{"compound": "K2HfP2O8", "space_group": "P-3", "method": "r2SCAN", "∂E_g/∂p [meV/GPa]": 94.7, "calculated change in band gap per unit volumetric strain [eV]": -4.02, "B [GPa]": 42.4}
{"compound": "NiRhTaO6", "space_group": "P42nm", "method": "r²SCAN+U", "∂E_g/∂p [meV/GPa]": -13.1, "calculated change in band gap per unit volumetric strain [eV]": 2.65, "calculated dE_g^dir/d ln V [eV]": 2.36, "slope of ln(magnetic moment) vs. ln(volume)": 0.76, "B [GPa]": 203}
{"compound": "C11H13NO", "space_group": "P21", "method": "r²SCAN+rVV10", "∂E_g/∂p [meV/GPa]": -80.3, "calculated change in band gap per unit volumetric strain [eV]": 0.94, "calculated dE_g^dir/d ln V [eV]": 0.90, "B [GPa]": 11.7}
{"compound": "matlockite-type BiOBr", "method": "r²SCAN+rVV10", "∂E_g/∂p [meV/GPa]": -45.7, "calculated change in band gap per unit volumetric strain [eV]": 1.42, "B [GPa]": 31.1}
{"compound": "C11H10N2O5", "space_group": "P-1", "method": "r²SCAN+rVV10", "∂E_g/∂p [meV/GPa]": -66.3, "calculated change in band gap per unit volumetric strain [eV]": 0.92, "calculated dE_g^dir/d ln V [eV]": 0.62, "B [GPa]": 13.9}
{"compound": "Na2Sb2C2O4F6", "space_group": "C2/c", "method": "r2SCAN", "∂E_g/∂p [meV/GPa]": -105, "calculated change in band gap per unit volumetric strain [eV]": 2.65, "calculated dE_g^dir/d ln V [eV]": 2.39, "B [GPa]": 25.2}
{"compound": "TiMgBi2O6", "space_group": "P1", "method": "r2SCAN", "∂E_g/∂p [meV/GPa]": -56.5, "calculated change in band gap per unit volumetric strain [eV]": 2.77, "calculated dE_g^dir/d ln V [eV]": 1.46, "B [GPa]": 49.0}
{"compound": "SnBiAgS4", "space_group": "Imma", "method": "r²SCAN+rVV10", "∂E_g/∂p [meV/GPa]": -10.9, "calculated change in band gap per unit volumetric strain [eV]": 0.69, "calculated dE_g^dir/d ln V [eV]": -0.80, "B [GPa]": 63.4}
{"compound": "Sb2TeS2", "space_group": "R3m", "method": "r²SCAN+rVV10", "∂E_g/∂p [meV/GPa]": -96.0, "calculated change in band gap per unit volumetric strain [eV]": 3.15, "calculated dE_g^dir/d ln V [eV]": 3.20, "B [GPa]": 32.8}
{"compound": "PbNa6Br8", "space_group": "Fm-3m", "method": "r²SCAN+rVV10", "∂E_g/∂p [meV/GPa]": -52.9, "calculated change in band gap per unit volumetric strain [eV]": 1.06, "calculated dE_g^dir/d ln V [eV]": 0.46, "B [GPa]": 20.1}
{"compound": "pyrite-type OsS2", "space_group": "Pa-3", "method": "r2SCAN", "∂E_g/∂p [meV/GPa]": 4.2, "calculated change in band gap per unit volumetric strain [eV]": -0.87, "calculated dE_g^dir/d ln V [eV]": -1.12, "B [GPa]": 208}
{"compound": "CeRbTe2", "space_group": "R-3m", "method": "r²SCAN+rVV10", "∂E_g/∂p [meV/GPa]": -13.1, "calculated change in band gap per unit volumetric strain [eV]": 0.37, "calculated dE_g^dir/d ln V [eV]": 0.37, "slope of ln(magnetic moment) vs. ln(volume)": 0.10, "B [GPa]": 28.6}